Calculated properties

Ba3Ti3PO8 (space group P1), middle pair by r²SCAN → shortest P–P distance 2.161 angstrom